TiIn [Pmma] / HSE06 / computed E_gap 0.00 eV